Hf(NMe2)4 adsorbed on Pt(111), with a quarter layer of O in fcc hollows (2×2), molecular adsorbate, areal density 0.94 nm⁻² / vdW-DF2 (remark: partly dissociated, with a bond stretched by over 18%; at best metastable, as a reacted form is lower in r2SCAN+rVV10; a bond of the surface opens) / shortest bond from adsorbate Hf to surface O: 1.93 Å